Computed values

## clean TiN(100) surface, reaction Mo(cht)(CO)3 → C10H7MoO3* + H* (by C-H scission, on the surface's metal atoms; Mo(cht)(CO)3 = tricarbonyl(cycloheptatriene)molybdenum) at a full inhibitor layer of 3-hexyne (bound by hexyne → C6H9* + ½ H2; 2.8 per nm²), less one molecule per cell,, A = 1.78 nm² per cell
r2SCAN+rVV10 results
remark: not checked against measurements; from a constrained structure, not a true saddle; its electronic state is in doubt; other bonds change too
activation barrier (from the adsorbed state): 1.57 eV

## H-terminated Si₀.₅Ge₀.₅(100)-(2×1) (one H per dimer atom), reaction RuCp2 → Ru(C5H5)* + C5H5* (RuCp2 = bis(cyclopentadienyl)ruthenium), A = 1.22 nm² per cell
HSE06-D3(BJ)//r2SCAN+rVV10 results
remark: r2SCAN+rVV10 missed its lab check on barriers; a lower path may exist; one random arrangement of the alloy; other bonds change too; the saddle covers only part of the step
activation barrier (from the adsorbed state): 3.03 eV
transition-state energy (relative to the separated reactants): 2.33 eV

## hydroxylated m-ZrO₂(1̄11) surface (4.5 bridging OH/nm²), reaction Ru(C6H6)(chd) → Ru(C6H6)* + chd (Ru(C6H6)(chd) = (benzene)(1,3-cyclohexadiene)ruthenium), A = 1.33 nm² per cell
r2SCAN+rVV10 results
remark: this method missed its lab check on barriers; a lower path may exist
activation barrier (from the adsorbed state): 2.10 eV
transition-state energy (relative to the separated reactants): 1.11 eV

## non-crystalline InGaZnO₄ with 6.9 surface OH groups per square nanometer, reaction O-H* + RuO4 → O-RuO3(OH)*, A = 1.16 nm² per cell
HSE06-D3(BJ)//r2SCAN+rVV10 results
remark: r2SCAN+rVV10 missed its lab check on barriers; its electronic state is in doubt; one patch of a glass that a learned potential made; the slab has a lower form
activation barrier (from the adsorbed state): 1.63 eV
transition-state energy (relative to the separated reactants): 0.80 eV

## amorphous HfO2 with 6.7 OH per nm², reaction C4H11O3Si* + H* → Si(nBu)(OH)3 at a full inhibitor layer of butyltrihydroxysilane (bound by Si(nBu)(OH)3 + OH* → SiC4H11O3* + H2O; 4.2 per nm²), 1.19 nm² cell
optB88-vdW//r2SCAN+rVV10 results
remark: r2SCAN+rVV10 missed its lab check on layers' densities and losses; one patch of a glass that a learned potential made; the reference surface relaxed to a lower form
activation barrier: 0.81 eV
reaction energy (to the adsorbed products): 0.22 eV
reaction energy (to the separated products): 2.51 eV
desorption energy of the gaseous product: 2.28 eV

## amorphous SiO₂ with 4.1 OH per nm² after the reaction O-H* + MoCp2H2 → O-MoH(C₅H₅)₂* + H₂, reaction MoH(C5H5)2* + H2 → MoH2(C5H5)2* + H* (with that H on an atom that held the fragment, and then MoC10H12 leaves to the gas), A = 1.45 nm² per cell
HSE06-D3(BJ)//r2SCAN+rVV10 results
remark: not checked against measurements; an approximate top, which may be no true saddle; one patch of a glass that a learned potential made; the precursor's own reaction is doubtful; the slab has a lower form
activation barrier (from the adsorbed state): 1.23 eV
transition-state energy (relative to the separated reactants): 1.07 eV

## bare tungsten(110), reaction C5H7N2* + H2 → IMe + H* at a full inhibitor layer of 1,3-dimethylimidazol-2-ylidene (bound by IMe → C5H7N2* + ½ H2; 3.4 per nm²), A = 1.48 nm² per cell
rev-vdW-DF2//r2SCAN+rVV10 results
remark: r2SCAN+rVV10 missed its lab check on layers' densities and losses; the saddle may be that of another motion
activation barrier (from the adsorbed state): 0.41 eV
transition-state energy (relative to the separated reactants): 0.36 eV
largest barrier from a minimum on the path itself: 1.10 eV

## amorphous WO3 with 4.1 OH per nm² (a model of tungsten's native oxide), carrying the product of O-H* + Ru(EtCp)(NC4H4) → O-Ru(EtCp)* + pyrrole, reaction Ru(EtCp)* + H2 → RuH(EtCp)* + H* (with that H on an atom that held the fragment), A = 1.46 nm² per cell
r2SCAN+rVV10 results
remark: not checked against measurements; includes a rearrangement of the surface; one patch of a glass that a learned potential made; the reference surface relaxed to a lower form
activation barrier (from the adsorbed state): 1.37 eV

## Ru(0001), with a full layer of H in fcc hollows, reaction Ru(tmm)(CO)3 → Ru(tmm)(CO)2* + CO* (Ru(tmm)(CO)3 = tricarbonyl(trimethylenemethane)ruthenium), 1.01 nm² cell
rev-vdW-DF2//r2SCAN+rVV10 results
remark: r2SCAN+rVV10 missed its lab check on barriers
activation barrier (from the adsorbed state): 1.37 eV
transition-state energy (relative to the separated reactants): 0.96 eV

## GaN(0001), with OH on three in four of the top Ga atoms and H2O on the rest, reaction O-H* + Ru(tmm)(CO)3 → O-Ru(CO)3(tmm·H)* (Ru(tmm)(CO)3 = tricarbonyl(trimethylenemethane)ruthenium), 1.05 nm² cell
HSE06-D3(BJ)//r2SCAN+rVV10 results
remark: r2SCAN+rVV10 missed its lab check on barriers; other bonds change too; the polar slab has an unscreened field; the slab has a lower form
activation barrier (from the adsorbed state): 1.34 eV
transition-state energy (relative to the separated reactants): 0.81 eV

## bare Mo(110), reaction C5H15N2Si* → CH3* + C4H12N2Si* at a full inhibitor layer of tris(dimethylamino)(methyl)silane (bound by SiMe(NMe2)3 → SiC5H15N2* + C2H6N*; 1.3 per nm²), 1.54 nm² cell
r2SCAN+rVV10 results
remark: this method missed its lab check on layers' densities and losses; a higher saddle may lie on the way
activation barrier: 0.88 eV

## Si(100)-(2×1), with one H on each dimer atom, carrying the product of MoOCl4 → MoOCl3* + Cl* (opening one of the surface's Si-Si bonds), reaction MoCl3(μ-O)* + H2 → MoHCl2(μ-O)* + HCl, A = 1.18 nm² per cell
rev-vdW-DF2//r2SCAN+rVV10 results
remark: not checked against measurements; a lower path may exist; the precursor's own reaction is doubtful
activation barrier (from the adsorbed state): 0.99 eV
transition-state energy (relative to the separated reactants): 0.94 eV
largest barrier from a minimum on the path itself: 1.24 eV

## β-Si₃N₄(0001) with 6.0 OH/nm² and 6.0 NH/nm², reaction O-H* + Si(nPr)(OMe)3 → O-Si(nPr)(OMe)2* + MeOH (Si(nPr)(OMe)3 = trimethoxy(propyl)silane), A = 1.50 nm² per cell
optB88-vdW//r2SCAN+rVV10 results
remark: r2SCAN+rVV10 missed its lab check on barriers; a lower path may exist; the slab has a lower form
activation barrier (from the adsorbed state): 1.21 eV
transition-state energy (relative to the separated reactants): -0.01 eV

## hydroxylated (0001) face of hexagonal La₂O₃ at an areal OH density of 10.0 nm⁻², reaction Ru(tmm)(CO)3 → RuC7H6O3* (in which the surface's O-H bond parts; Ru(tmm)(CO)3 = tricarbonyl(trimethylenemethane)ruthenium), A = 1.20 nm² per cell
rev-vdW-DF2//r2SCAN+rVV10 results
remark: r2SCAN+rVV10 missed its lab check on barriers; includes a rearrangement of the surface; the slab has a lower form; the surface has many forms, and lower ones may exist
activation barrier (from the adsorbed state): 0.57 eV

## bare WC(0001), W-terminated, reaction RuCp2 → C10H9Ru* + H* (by C-H scission; RuCp2 = bis(cyclopentadienyl)ruthenium), A = 0.88 nm² per cell
rev-vdW-DF2//r2SCAN+rVV10 results
remark: r2SCAN+rVV10 missed its lab check on barriers; a lower, reacted state exists; the adsorbed molecule has a nearly broken bond; the saddle may be that of another motion
activation barrier (from the adsorbed state): 0.41 eV

## bare cubic TaN(100), distorted, reaction Hf(NEtMe)4 → Hf(NEtMe)3* + NEtMe* (Hf(NEtMe)4 = tetrakis(ethylmethylamido)hafnium), 1.54 nm² cell
rev-vdW-DF2//r2SCAN+rVV10 results
remark: r2SCAN+rVV10 missed its lab check on barriers; a structure isn't fully relaxed; an approximate top, which may be no true saddle; its electronic state is in doubt; the ideal slab's distortion is peculiar to this cell
activation barrier (from the adsorbed state): 0.61 eV
transition-state energy (relative to the separated reactants): -2.49 eV

## bare copper(100), reaction Ru(EtCp)2 → C14H17Ru* + H* (by C-H scission; Ru(EtCp)2 = bis(ethylcyclopentadienyl)ruthenium), A = 1.01 nm² per cell
optB88-vdW//r2SCAN+rVV10 results
remark: r2SCAN+rVV10 missed its lab check on barriers; crowded by its periodic images
activation barrier (from the adsorbed state): 1.17 eV

## a-MoO₃ with 4.1 OH/nm² (Mo native oxide model), reaction O-H* + MoO2Cl2 → O-MoO2Cl* + HCl at a full inhibitor layer of pyridine (bound by pyridine → C5H4N* + H*; 2.0 per nm²), A = 1.46 nm² per cell
optB88-vdW//r2SCAN+rVV10 results
remark: not checked against measurements; a structure isn't fully relaxed; from a constrained structure, not a true saddle; its electronic state is in doubt; one patch of a glass that a learned potential made
activation barrier (from the adsorbed state): 0.74 eV

## amorphous Ta₂O₅ with an OH density of 4.7 nm⁻² and an adsorbed O-Ru(cymene)(chd·H)* left by O-H* + Ru(cymene)(chd), reaction Ru(cymene)(chd·H)* + H2 → RuH(cymene)(chd·H)* + H* (with that H on an atom that held the fragment), A = 1.27 nm² per cell
ωB97M-V//r2SCAN+rVV10 results
remark: not checked against measurements; a lower path may exist; one patch of a glass that a learned potential made; the slab has a lower form
activation barrier (from the adsorbed state): 0.99 eV
transition-state energy (relative to the separated reactants): 0.83 eV

## bare (010) surface plane of NiSi (Pnma indexing, shortest cell edge along b), reaction Ru(EtCp)2 → C14H17Ru* + H* (by C-H scission; Ru(EtCp)2 = bis(ethylcyclopentadienyl)ruthenium), A = 1.13 nm² per cell
rev-vdW-DF2//r2SCAN+rVV10 results
remark: r2SCAN+rVV10 missed its lab check on barriers; a higher saddle may lie on the way; crowded by its periodic images; the adsorbed molecule has a nearly broken bond; the slab has a lower form
activation barrier (from the adsorbed state): 0.92 eV

## disordered RuO2 layer on Ru(0001), with 3.8 OH per nm² (a model of ruthenium's native oxide), carrying the product of WF6 → WF5* + F* (with further changes of bonds), reaction WF5* + H2 → WHF4* + HF, A = 1.57 nm² per cell
optB88-vdW//r2SCAN+rVV10 results
remark: not checked against measurements; its electronic state is in doubt; one patch of a glass that a learned potential made; the precursor's own reaction is doubtful
activation barrier (from the adsorbed state): 1.55 eV
transition-state energy (relative to the separated reactants): 1.45 eV
reaction energy (from the separated reactants to the adsorbed products): 1.17 eV
reaction energy (from the separated reactants to the separated products): 1.48 eV
desorption energy of the gaseous product: 0.31 eV

## clean NiAl(110) surface, reaction Hf(MeCp)2Me(OMe) → C14H19HfO* + H* (by C-H scission; Hf(MeCp)2Me(OMe) = methoxo(methyl)bis(methylcyclopentadienyl)hafnium), A = 0.92 nm² per cell
rev-vdW-DF2//r2SCAN+rVV10 results
remark: r2SCAN+rVV10 missed its lab check on barriers
activation barrier (from the adsorbed state): 1.05 eV
transition-state energy (relative to the separated reactants): 0.00 eV

## bare cobalt(0001), reaction Ru(cymene)(chd) → Ru(cymene)* + chd* (Ru(cymene)(chd) = (1,3-cyclohexadiene)(p-cymene)ruthenium), A = 1.47 nm² per cell
optB88-vdW//r2SCAN+rVV10 results
remark: r2SCAN+rVV10 missed its lab check on barriers; a lower, reacted state exists
activation barrier (from the adsorbed state): 0.89 eV

## (0001)-oriented 4H-SiC whose topmost Si atoms each carry one OH, reaction O-H* + Hf(OtBu)4 → O-Hf(OtBu)3* + tBuOH (Hf(OtBu)4 = tetrakis(tert-butoxo)hafnium), A = 1.80 nm² per cell
rev-vdW-DF2//r2SCAN+rVV10 results
remark: r2SCAN+rVV10 missed its lab check on barriers; on the hexagonally stacked one of this polytype's two terraces
activation barrier (from the adsorbed state): 0.70 eV
transition-state energy (relative to the separated reactants): -0.01 eV